Computed values

Within r2SCAN, MnP [Pnma] (remark: doubtful: a missing or small moment may come from starting with too little spin, or none) is found to have an average DOS within approximately ±0.2 eV of the Fermi level of 0.993 states/eV per atom. Within HSE06, SnS$_2$ (tin sulfide) [I$\bar{4}$2d] is found to have a theoretical band-gap energy of 2.64 eV. When SnS2 (P-3m1) is measured, the band gap is 2.28 eV (single crystal, p-type, halogen-free vapor transport, 5% excess sulfur). A sheet of Al2TeSe (+1% biaxial strain in its plane) was studied in LDA, where its CBM depth below vacuum equals 3.89 eV. Within PBEsol, Ti$_2$CN [P4/mmm] (+2% biaxial strain in the (001) plane) is found to have a cell parameter a of 3.063 angstrom, a unit cell dimension c of 4.218 angstrom, a density of 5.111 g/cc, an average nearest-neighbour interatomic distance of 2.109 angstrom, a minimum first-shell distance around N of 2.109 angstrom and a longest N–neighbour distance in the first coordination sphere of 2.166 angstrom. Within PBE, Au$_4$SSe [Amm2] is found to have a formation enthalpy of 0.06 eV/atom. MgCd$_2$ZnS$_4$ (magnesium cadmium zinc sulfide) [P3m1] was studied in revPBE, where its electron effective mass m* equals 0.18 m_0. Within PBE+D3(BJ), AuBiH$_4$ (gold bismuth hydride) [Cmmm] is found to have a formation enthalpy of 0.45 eV/atom. Within PBEsol, GaAlAsSb [P3m1] is found to have a c$_{44}$ of 26.03 GPa.